Computed values

GaAl4Sb5 (I-4), neutral Sb vacancy (next to 3 Al and 1 Ga), 30-atom cell, from the pure elements
functional: PET-OMat-S (machine-learned potential)
defect formation energy: 3.11 eV

Au7AgIn6Sn2 (Pmm2, #25), neutral indium self-interstitial, relative to the pure elements, supercell of 32 atoms
functional: HSE
remark: doubtful: it includes the strain energy of another functional's geometry
defect formation energy: 1.30 eV

TiNb2Cu (P4mm, #99), neutral titanium antisite on the niobium site (next to 2 Cu, 8 Nb and 4 Ti), relative to the pure elements, supercell of 32 atoms
functional: r²SCAN
defect formation energy: 0.16 eV

CdZn5S6 (Cm), neutral S vacancy (site 2 of 6), 24-atom cell, from the pure elements
functional: vdW-DF-C09
remark: doubtful: it includes the strain energy of another functional's geometry
defect formation energy: 3.44 eV

La2Pd4NiSb3 (P-4m2, #115), neutral palladium vacancy (site 2 of 3), relative to the pure elements, supercell of 30 atoms
functional: HSE
remark: doubtful: it includes the strain energy of another functional's geometry
defect formation energy: 1.56 eV

Sc4Zn3Si (R-3m, #166), neutral zinc vacancy (next to 8 Sc and 6 Zn), relative to the pure elements, supercell of 32 atoms
functional: r²SCAN
defect formation energy: 2.05 eV

In3Ga5P7As (Cm), neutral In vacancy (site 2 of 3), 32-atom cell, from the pure elements
functional: optB88-vdW
remark: doubtful: it includes the strain energy of another functional's geometry
defect formation energy: 3.32 eV

Nb8RuAl3C4 (Imm2, #44), neutral ruthenium self-interstitial, relative to the pure elements, supercell of 32 atoms
functional: rMS-RPBEl
remark: doubtful: it includes the strain energy of another functional's geometry
defect formation energy: 0.47 eV